First-principles data

compound  space group  case  experiment  functional  remark  electron affinity [eV]
CdHg2Zn2Te5  R3m  (010) surface, 8.9 Å film  -  mBEEF  -  4.2
cubic Na3NbSe4  No. 217  (0 0 1) surface, thickness t = 14.7 Å  -  AM05  -  4.2
trigonal InGaPSb  No. 156  (11-20) surface, thickness t = 8.4 Å  -  DFT (LDA)  -  4.1
trigonal Y2GeCl2  No. 164  ultrathin sheet, 1-layer-thick film  -  HSE06+D3  -  3.9
orthorhombic cadmium telluride  No. 59  (1 0 0) surface, thickness t = 11.5 Å  CdTe (F-43m): electron affinity 4.28 eV (p-type)  N12  -  3.8
orthorhombic WMoSeTe3  No. 31  ultrathin sheet, 1-layer-thick film  -  DFT-HSE06  doubtful  3.8
CaTlTeI  R3m  sheet, 2 layers  -  DFT (LDA)  doubtful  5.2
triclinic ScSeS  No. 2  (1 0 0) surface, thickness t = 11.2 Å  -  HSE12  -  3.3
monoclinic SrH2PbO2Br2  No. 8  (0 1 0) surface, thickness t = 4.0 Å  -  sX-LDA  -  2.5
orthorhombic Al2GeO5  No. 63  (0 0 1) surface, thickness t = 14.2 Å  -  sX-LDA  -  4.4
orthorhombic Mg5SSe4  No. 71  (0 1 0) surface, thickness t = 5.4 Å  -  DFT-r2SCAN  -  2.6
Pb2SnSSe2  P-3m1  (11-20) surface, 4.2 Å film  -  DFT-r2SCAN  -  3.2
tetragonal KNa2CrO4  No. 121  (1 0 0) surface, thickness t = 5.7 Å  -  HISS  -  2.6
Mo2SeTe3  Cm  sheet, 1 layer  -  HISS  doubtful  4.0
tetragonal KGaPo2  No. 140  (1 0 1) surface, thickness t = 8.2 Å  -  HISS  -  3.2
trigonal CaMg2PBi  No. 156  (11-20) surface, thickness t = 4.5 Å  -  AM05  -  2.7